compound & system & theory & remark & result \\
\hline
clean TiN(100) & reaction Ru(EtCp)2 → C14H17Ru* + H* (by C-H scission, on the surface's metal atoms; Ru(EtCp)2 = bis(ethylcyclopentadienyl)ruthenium) at a full inhibitor layer of diethyl disulfide (bound by Et2S2 → 2 C2H5S*; 2.8 per nm²), surface cell area 1.78 nm², p = 10 Pa & transition-state theory on rev-vdW-DF2//r²SCAN+rVV10 & not checked against measurements; from a constrained structure, not a true saddle; its electronic state is in doubt; with estimated vibrations & k$_B$ T² d ln k/dT for the reaction from the adsorbed state at 250 °C 2.77 eV; decadic logarithm of the rate coefficient in s⁻¹ for reaction out of the adsorbed state at 250 °C -13.2; base-10 logarithm of the reactive sticking coefficient, 250 °C -27.2 \\
a-Al$_2$O$_3$ slab with 7.2 surface OH per nm² & reaction O-H* + WOCl4 → O-WOCl3* + HCl at a full inhibitor layer of (dimethylamino)trimethylsilane (bound by SiMe3(NMe2) + H* → SiC3H9* + C2H7N; 2.7 per nm²), less one molecule per cell,, surface cell area 1.11 nm², p = 10 Pa & transition-state theory on ωB97M-V//r²SCAN+rVV10 & not checked against measurements; one patch of a glass that a learned potential made; the slab has a lower form; with estimated vibrations & k$_B$ T² d ln k/dT for the reaction from the adsorbed state at 400 °C 0.62 eV; decadic logarithm of the rate coefficient in s⁻¹ for reaction out of the adsorbed state at 400 °C 8.6; log10(k_−1/s⁻¹) for the reverse step at 400 °C 6.4; log10[k$_{des}$(product) (s⁻¹)] at 400 °C 13.1; base-10 logarithm of the reactive sticking coefficient, 400 °C 0.0 \\
a-HfO$_2$ slab with 6.7 surface OH per nm² & reaction O-H* + ZrCp(NMe2)3 → O-Zr(C5H5)(NMe2)2* + HNMe2 (ZrCp(NMe2)3 = (cyclopentadienyl)tris(dimethylamido)zirconium) at a full inhibitor layer of aniline (bound by aniline + OH* → C6H6N* + H2O; 4.2 per nm²), surface cell area 1.19 nm², p = 10 Pa & transition-state theory on optB88-vdW//r²SCAN+rVV10 & not checked against measurements; a surface atom is drawn up, over an unknown barrier; from a constrained structure, not a true saddle; one patch of a glass that a learned potential made; with estimated vibrations & k$_B$ T² d ln k/dT for the reaction from the adsorbed state at 250 °C 1.91 eV; decadic logarithm of the rate coefficient in s⁻¹ for reaction out of the adsorbed state at 250 °C -8.7; log10(k_−1/s⁻¹) for the reverse step at 250 °C 11.4; base-10 logarithm of the reactive sticking coefficient, 250 °C -19.6 \\
methylated amorphous SiO2 (a model of SiOCH), with 2.8 Si-CH3 and 1.4 OH per nm² & reaction O-[C3H9Si]* + SiH(NMe2)3 → O-SiH(NMe2)2* + [C3H9Si]NMe2 (SiH(NMe2)3 = tris(dimethylamino)silane) at a full inhibitor layer of (dimethylamino)trimethylsilane (bound by SiMe3(NMe2) + H* → SiC3H9* + C2H7N; 0.7 per nm²), 1.45 nm² cell, gas at 10 Pa & transition-state theory on rev-vdW-DF2//r²SCAN+rVV10 & not checked against measurements; from a constrained structure, not a true saddle; one patch of a glass that a learned potential made; the slab may have a lower form; with estimated vibrations & k$_B$ T² d ln k/dT for the reaction from the adsorbed state at 250 °C 1.97 eV; decadic logarithm of the rate coefficient in s⁻¹ for reaction out of the adsorbed state at 250 °C -7.9; log10(k_−1/s⁻¹) for the reverse step at 250 °C -2.5; base-10 logarithm of the reactive sticking coefficient, 250 °C -20.6 \\
Cu(100) (clean surface) & reaction [C6H6N]* + MoCl5 → Cl* + [C6H6N]MoCl4* at a full inhibitor layer of aniline (bound by aniline → C6H6N* + ½ H2; 3.9 per nm²), surface cell area 1.01 nm², p = 10 Pa & transition-state theory on rev-vdW-DF2//r²SCAN+rVV10 & not checked against measurements; from a constrained structure, not a true saddle; the adsorbed precursor is ionized, so this holds only at about one per cell; the top may be a constrained point on the way into the layer; with estimated vibrations & k$_B$ T² d ln k/dT for the reaction from the adsorbed state at 400 °C 1.86 eV; decadic logarithm of the rate coefficient in s⁻¹ for reaction out of the adsorbed state at 400 °C -1.1 \\
Ru(0001) (clean surface) & reaction Al(iBu)3 → C12H26Al* + H* (by C-H scission; Al(iBu)3 = triisobutylaluminium) at a full inhibitor layer of butanethiol (bound by BuSH → C4H9S* + ½ H2; 5.7 per nm²), less one molecule per cell,, surface cell area 1.57 nm², p = 10 Pa & transition-state theory on r²SCAN+rVV10 & not checked against measurements; an unconfirmed saddle; with estimated vibrations & k$_B$ T² d ln k/dT for the reaction from the adsorbed state at 250 °C 0.64 eV; lg(A/s⁻¹) for the forward reaction of the adsorbed reactant, T = 250 °C 13.0; decadic logarithm of the rate coefficient in s⁻¹ for reaction out of the adsorbed state at 250 °C 6.8; log10(k_−1/s⁻¹) for the reverse step at 250 °C 10.9; base-10 logarithm of the reactive sticking coefficient, 250 °C -6.1 \\
a-MoO$_3$ with 4.1 OH/nm² (Mo native oxide model) & reaction C4H10O3P* + H2O → BuPO3H2 + OH* at a full inhibitor layer of butylphosphonic acid (bound by BuPO3H2 + OH* → PC4H10O3* + H2O; 3.4 per nm²), surface cell area 1.46 nm², p = 10 Pa & transition-state theory on ωB97M-V//r²SCAN+rVV10 & r2SCAN+rVV10 missed its lab check on layers' densities and losses; from a constrained structure, not a true saddle; one patch of a glass that a learned potential made; with estimated vibrations & k$_B$ T² d ln k/dT for the reaction from the adsorbed state at 250 °C 1.46 eV; decadic logarithm of the rate coefficient in s⁻¹ for reaction out of the adsorbed state at 250 °C 0.2; base-10 logarithm of the reactive sticking coefficient, 250 °C -11.9 \\
hydroxylated rutile SnO2(110), with 4.7 terminal OH and 4.7 bridging OH per nm² & reaction O-H* + MoCl5 → O-MoCl4* + HCl at a full inhibitor layer of (dimethylamino)trimethylsilane (bound by SiMe3(NMe2) + H* → SiC3H9* + C2H7N; 2.3 per nm²), less one molecule per cell,, 1.29 nm² cell, gas at 10 Pa & transition-state theory on r²SCAN+rVV10 & not checked against measurements; sensitive to the slab's thickness; with estimated vibrations & k$_B$ T² d ln k/dT for the reaction from the adsorbed state at 400 °C 0.85 eV; lg(A/s⁻¹) for the forward reaction of the adsorbed reactant, T = 400 °C 13.2; decadic logarithm of the rate coefficient in s⁻¹ for reaction out of the adsorbed state at 400 °C 6.8; log10(k_−1/s⁻¹) for the reverse step at 400 °C 5.4; base-10 logarithm of the reactive sticking coefficient, 400 °C -0.4 \\
4H-SiC(0001) slab with every top-layer silicon atom terminated by one OH group & reaction O-H* + Hf(NEtMe)4 → O-Hf(NEtMe)3* + HNEtMe (Hf(NEtMe)4 = tetrakis(ethylmethylamido)hafnium), surface cell area 1.80 nm², p = 10 Pa & transition-state theory on rev-vdW-DF2//r²SCAN+rVV10 & this method missed its lab check on sticking probabilities; on the hexagonally stacked one of this polytype's two terraces & k$_B$ T² d ln k/dT for the reaction from the adsorbed state at 250 °C 0.08 eV; decadic logarithm of the rate coefficient in s⁻¹ for reaction out of the adsorbed state at 250 °C 11.7; log10(k_−1/s⁻¹) for the reverse step at 250 °C 11.7; base-10 logarithm of the reactive sticking coefficient, 250 °C -2.6 \\
W(110) (clean surface) & reaction [C7H17NO2Si]H* + Hf(NMe2)4 → [C7H17NO2Si]Hf(NMe2)3* + HNMe2 (Hf(NMe2)4 = tetrakis(dimethylamido)hafnium) at a full inhibitor layer of (3-aminopropyl)triethoxysilane (bound by APTES → SiC7H18NO2* + C2H5O*; 1.3 per nm²), surface cell area 1.48 nm², p = 10 Pa & transition-state theory on rev-vdW-DF2//r²SCAN+rVV10 & not checked against measurements; its electronic state is in doubt; the reference layer relaxed to a lower form; with estimated vibrations & k$_B$ T² d ln k/dT for the reaction from the adsorbed state at 250 °C 0.69 eV; decadic logarithm of the rate coefficient in s⁻¹ for reaction out of the adsorbed state at 250 °C 1.9 \\
β-Si3N4(0001) with 6.0 OH and 6.0 NH per nm² & reaction O-H* + Si(nPr)(OMe)3 → O-Si(nPr)(OMe)2* + MeOH (Si(nPr)(OMe)3 = trimethoxy(propyl)silane), 1.50 nm² cell, gas at 10 Pa & transition-state theory on r²SCAN+rVV10 & this method missed its lab check on sticking probabilities; a lower path may exist; the slab has a lower form & k$_B$ T² d ln k/dT for the reaction from the adsorbed state at 250 °C 1.14 eV; lg(A/s⁻¹) for the forward reaction of the adsorbed reactant, T = 250 °C 11.6; decadic logarithm of the rate coefficient in s⁻¹ for reaction out of the adsorbed state at 250 °C 0.6; log10(k_−1/s⁻¹) for the reverse step at 250 °C 2.1; base-10 logarithm of the reactive sticking coefficient, 250 °C -9.6 \\
amorphous WO3 with 4.1 OH per nm² (a model of tungsten's native oxide) & reaction C2H3O2* + H2 → AcOH + H* at a full inhibitor layer of acetic acid (bound by AcOH + OH* → C2H3O2* + H2O; 3.4 per nm²), 1.46 nm² cell, gas at 10 Pa & transition-state theory on rev-vdW-DF2//r²SCAN+rVV10 & r2SCAN+rVV10 missed its lab check on layers' densities and losses; from a constrained structure, not a true saddle; one patch of a glass that a learned potential made; the reference surface relaxed to a lower form; with estimated vibrations & k$_B$ T² d ln k/dT for the reaction from the adsorbed state at 250 °C 1.07 eV; decadic logarithm of the rate coefficient in s⁻¹ for reaction out of the adsorbed state at 250 °C 1.4; base-10 logarithm of the reactive sticking coefficient, 250 °C -11.1 \\
Si0.5Ge0.5(100)-(2×1), with one H on each dimer atom & reaction Ge-H* + B2H6 → Ge-B2H5* + H2, 1.22 nm² cell, gas at 10 Pa & transition-state theory on ωB97M-V//r²SCAN+rVV10 & r2SCAN+rVV10 missed its lab check on sticking probabilities; one random arrangement of the alloy; other bonds change too & k$_B$ T² d ln k/dT for the reaction from the adsorbed state at 250 °C 1.41 eV; decadic logarithm of the rate coefficient in s⁻¹ for reaction out of the adsorbed state at 250 °C -1.5; log10(k_−1/s⁻¹) for the reverse step at 250 °C -1.9; base-10 logarithm of the reactive sticking coefficient, 250 °C -14.3 \\
Mo(110) (clean surface) & reaction Mo(MeCp)(CO)2(NO) → O* + C8H7MoNO2* (Mo(MeCp)(CO)2(NO) = dicarbonyl(methylcyclopentadienyl)(nitrosyl)molybdenum) at a full inhibitor layer of aniline (bound by aniline → C6H6N* + ½ H2; 2.6 per nm²), surface cell area 1.54 nm², p = 10 Pa & transition-state theory on optB88-vdW//r²SCAN+rVV10 & not checked against measurements; other bonds change too; the inhibitors move aside, over an unknown barrier; with estimated vibrations & k$_B$ T² d ln k/dT for the reaction from the adsorbed state at 250 °C 0.53 eV; decadic logarithm of the rate coefficient in s⁻¹ for reaction out of the adsorbed state at 250 °C 4.6; log10 of the forward rate per site in s⁻¹ at 250 °C, ignoring the reverse reaction -2.1 \\
Co(0001) (clean surface) & reaction Ru(EtCp)2 → C14H17Ru* + H* (by C-H scission; Ru(EtCp)2 = bis(ethylcyclopentadienyl)ruthenium) at a full inhibitor layer of trimethoxy(propyl)silane (bound by Si(nPr)(OMe)3 → SiC6H15O3* + ½ H2; 1.4 per nm²), surface cell area 1.47 nm², p = 10 Pa & transition-state theory on r²SCAN+rVV10 & not checked against measurements; an unconfirmed saddle; the inhibitors move aside, over an unknown barrier; with estimated vibrations & k$_B$ T² d ln k/dT for the reaction from the adsorbed state at 250 °C 0.86 eV; decadic logarithm of the rate coefficient in s⁻¹ for reaction out of the adsorbed state at 250 °C 4.8; log10(k_−1/s⁻¹) for the reverse step at 250 °C 2.8; base-10 logarithm of the reactive sticking coefficient, 250 °C -5.6 \\